Computed values

1. CaGa2GeN4 (space group Pc), no spin: r2SCAN cell volume per atom 13 Å3/atom